At the r²SCAN, averaged at 300 K level, orthorhombic MgSiN2 [Pna21] shows a mean hole effective mass m_h* of 1.60 m₀.
According to r²SCAN+rVV10, RbNaSeO3 [P63mc] has a volume of 16.5 Å³ per atom.
According to r2SCAN, tetragonal Be₂GeSe₄ [I4̄] has a ρ of 4.67 g/cm^3, an energy above the lowest-energy combination of other phases of 44 meV per atom and an atomisation energy per atom of 3.71 eV/atom.
According to PBEsol, tetragonal N₆Th₃Ti₂ [I4/mmm] has a magnetization M of 0.00 μB per atom.
At the r²SCAN+rVV10 level, orthorhombic H₂NaPS₄ [Fdd2] shows a volume of 19.4 Å³ per atom.
According to r²SCAN+rVV10, orthorhombic CaHSi [Cmcm] has a ρ of 2.31 g/cm^3, an energy above the lowest-energy combination of other phases of 69 meV per atom, an atomisation energy per atom of 3.63 eV/atom and a density of states at the Fermi energy of 0.22 per eV per atom.
At the r2SCAN level, CsPaO3 [Pm-3m] shows a ρ of 7.87 g/cm^3, an energy above the lowest-energy combination of other phases of -133 meV per atom and an atomisation energy per atom of 6.41 eV/atom.
At the PBEsol level, tetragonal perovskite lead titanate shows an E_f of -2.38 eV/atom. In the lab, PbTiO3 (P4mm) shows a formation enthalpy of -1145.2 kJ/mol, or -2.3738 eV/atom (tetragonal, 298 K).
At the r²SCAN+rVV10 level, Li7Ba2Au [I4/mmm] shows a ρ of 3.12 g/cm^3, an energy above the lowest-energy combination of other phases of 12 meV per atom, an atomisation energy per atom of 2.11 eV/atom and a density of states at the Fermi energy of 0.49 per eV per atom.
According to HSE06, monoclinic BK₃P₂ [C2/c] has an electronic band gap at the HSE06 level of 2.41 eV.
At the r²SCAN+rVV10 level, Cs2TiN2 [Ibam] shows a volume of 24.3 Å³ per atom.
At the r²SCAN+rVV10 level, rhombohedral BaF₄GeLa₂ [R3̄m] shows a ρ of 5.54 g/cm^3, an energy above the lowest-energy combination of other phases of 75 meV per atom and an atomisation energy per atom of 5.61 eV/atom.
At the r2SCAN level, monoclinic O₆SmSr₂Ta [P2₁/c] shows an E_f of -3.41 eV/atom.
According to PBE, tetragonal PdZr₃ [P4/mmm] has an ω_p,min over all directions of 3.69 eV, an intraband plasma frequency maximised over crystal directions of 4.14 eV, a square root of the Fermi-surface average of v_F² of 3.93 10⁵ m/s, a ρλ product of 12.8 10⁻¹⁶ Ω m², a product of bulk resistivity and mean free path along the most favourable axis of 12.1 10⁻¹⁶ Ω m² and a ρλ along the worst axis of 14.6 10⁻¹⁶ Ω m².
According to a learned potential, on a structure that the potential relaxed and DFT didn't, tetragonal BeGe₂Nb₂ [P4/mbm] has a volume of the MLFF-optimized structure without DFT optimization of 15.33 Å³ per atom, a MLIP formation energy (MLIP-relaxed structure, no DFT relaxation) of -0.124 eV/atom and an energy relative to competing phases from a machine-learning potential, on a geometry optimized with the potential but not with DFT of 309 meV per atom.
At the r2SCAN level, tetragonal lithium scandate [I4₁/amd] shows an E_f of -3.25 eV/atom.
According to r2SCAN, hexagonal C₃MoTi₂ [P6₃/mmc] has an E_f of -0.76 eV/atom.
At the HSE06 level, CuAlSbCl [Pmm2] shows a calculated band gap of 0.00 eV.
According to r²SCAN+rVV10, monoclinic CaCl₄Hg [P2₁/c] has a magnetization M of 0.00 μB per atom.
At the r2SCAN level, tetragonal OsTiW [I4mm] shows a magnetization M of 0.00 μB per atom.
At the r2SCAN level, LaPaPd2Si6 [P4mm] (remark: the magnetic order is undecided) shows a magnetization M of 0.00 μB per atom.
According to r2SCAN, MgAgAs-type AuScSn has an electron effective mass m* of 0.54 m₀.
According to r²SCAN with independent particles and G0W0's gap, where absorption reaches 1 per μm, trigonal GaHSnSr [P3m1] (remark: by direct transitions alone, 0.31 eV above the indirect gap) has an E(α = 1 μm⁻¹) of 1.35 eV.
According to r²SCAN+rVV10, cubic Lu₂MgSe₄ [Fd3̄m] has a frequency of the softest optical mode at the Brillouin-zone center of 45 cm⁻¹ and a highest vibrational frequency of 296 cm⁻¹.